- m-HfO2, fluorine-niobium pair (F_i–Nb_Hf), charge -1, spin 1/2, about C1 symmetry, nucleus: Nb with 7 O at 2.02 to 2.35 Å and 1 F at 2.50 Å, part of the defect and with the most spin: PBEsol on HSE06 geometries (remark: transition-metal guests' couplings missed their lab check; much of the isotropic part may be the PAW potential's error; the PAW potential put a test molecule's isotropic part far off; the orbital term is left out, and may be large) isotropic hyperfine parameter a(⁹³Nb) -172 MHz
- baddeleyite (ZrO2), niobium-hafnium pair (NbZr–HfZr), charge -1, spin 1, about C1 symmetry, nucleus: Nb with 7 O at 2.11 to 2.28 Å, part of the defect and with the most spin: PBEsol on HSE06 geometries (remark: transition-metal guests' couplings missed their lab check; much of the isotropic part may be the PAW potential's error; the PAW potential put a test molecule's isotropic part far off; the orbital term is left out, and may be large) isotropic hyperfine parameter a(⁹³Nb) -127 MHz
- alpha-Al2O3, aluminum-site niobium (NbAl), charge +1, spin 1/2, about C1 symmetry, nucleus: Nb with 6 O at 1.90 to 2.09 Å, part of the defect and with the most spin: PBEsol on HSE06 geometries (remark: transition-metal guests' couplings missed their lab check; much of the isotropic part may be the PAW potential's error; the PAW potential put a test molecule's isotropic part far off; the orbital term is left out, and may be large) isotropic hyperfine parameter a(⁹³Nb) -153 MHz